Q: What does HSE give for P42/nmc-phase HfO2 with 3.12% O-site vacancies left uncompensated (stress-free, Hf32O62 cell) (remark: not checked against measurements)?
A: The calculated band-gap energy (counting any defect levels) is 2.2 eV.

Task: estimate the GGA-PBEsol result for tetragonal (P42/nmc) ZrO2 with Ca on 3.12% of the cation sites and compensating vacancies on 1.56% of the O sites (clamped to the polar phase's (001) plane at 0% biaxial strain, in its own lowest orientation, one quasi-random Zr31CaO63 cell) (remark: not checked against measurements).
Answer: calculated band-gap energy (counting any defect levels) 3.9 eV

Task: estimate the r²SCAN+rVV10 result for germanium-doped ZrO2, monoclinic P21/c polymorph, 6.25% cation-site doping (clamped to the polar phase's (001) plane at -1% biaxial strain, in its own lowest orientation, one quasi-random Zr30Ge2O64 cell) (remark: not checked against measurements).
Answer: calculated band-gap energy (counting any defect levels) 3.9 eV

Task: estimate the HSE06 on r²SCAN+rVV10 geometries result for Pca2₁ Hf0.5Zr0.5O2 with 6.25% Y on cation sites, compensated by vacancies on 1.56% of O sites (clamped to the polar phase's (001) plane at -1% biaxial strain, in its own lowest orientation, one quasi-random Hf15Zr15Y2O63 cell) (remark: not checked against measurements).
Answer: calculated band-gap energy (counting any defect levels) 4.9 eV

Q: What does r²SCAN give for monoclinic (P21/c) HfO2 with Y on 6.25% of the cation sites and Nb on 6.25% of the cation sites (clamped to the polar phase's (001) plane at +2% biaxial strain, in its own lowest orientation, one quasi-random Hf28Y2Nb2O64 cell) (remark: not checked against measurements)?
A: The calculated band-gap energy (counting any defect levels) is 3.4 eV.

Task: estimate the LDA result for Sc-doped wurtzite GaN with Sc on 50% of cation sites, filling adjacent (0001) planes one after another (stress-free, Ga24Sc24N48 cell) (remark: the same calculation in HSE06 missed its lab check).
Answer: calculated band-gap energy (counting any defect levels) 2.6 eV

Task: estimate the r²SCAN+rVV10 result for the 180° domain wall on (010) in polar orthorhombic (Pca21) Hf0.75Zr0.25O2 (with the tetragonal pattern kept and the polar layers shifted by half a cell, cations ordered with one Zr in each 12-atom cell) (remark: not checked against measurements).
Answer: calculated band-gap energy (of a single domain, on the supercell's k-mesh) 4.7 eV, calculated band-gap energy (with the walls, on the supercell's k-mesh) 4.6 eV, VBM position relative to the single-domain VBM 0.12 eV and conduction band edge relative to a single domain's -0.01 eV

Q: What does GGA-PBEsol give for a single layer of SnS-type GeS (at +4% strain along the armchair axis with the other axis held, relaxed from a polar start) (remark: not checked against measurements)?
A: The calculated band-gap energy is 1.5 eV.